DFT results

Within r2SCAN + spin-orbit coupling, Fe2Ge4InY4 (#12) is found to have a bound on the energy product of 13 kJ/m³ and a spin magnetisation of 0.26 T.